## Sc2InAl3N6 in P-3m1, -0.8% biaxial strain in the (0001) plane
DFT (PBEsol) results
lowest optical phonon at the zone centre (negative if imaginary): 94.92 cm⁻¹
mean lattice thermal conductivity at 300 K: 15.09 W/(m K)
lattice thermal conductivity across the c axis at 300 K: 16.93 W/(m K)
lattice thermal conductivity along the c axis at 300 K: 11.41 W/(m K)
mean lattice thermal conductivity at 300 K with a single isotope of each element: 15.10 W/(m K)